Calculations on C4H5N3 (space group Cmc21) with r2SCAN+rVV10 shifted to the HSE06 gap yield a lowest photon energy with direct absorption coefficient α_dir ≥ 1 μm⁻¹ of 6.06 eV, a calculated excess of the optical onset over the energy gap of 0.05 eV, a lowest photon energy with direct absorption coefficient α_dir ≥ 10 μm⁻¹ of 6.23 eV, a direct contribution to the absorption coefficient at 589 nm of 0.00 per μm and a theoretical maximum power conversion efficiency of a 0.5 μm thick solar cell from direct absorption of 0.0 %. Calculations on Sr5AgIn4 (space group P4/mmm) with r²SCAN yield a R(450 nm) of 54 %, a R(550 nm) of 53 %, a R(633 nm) of 64 % and a R(650 nm) of 65 %.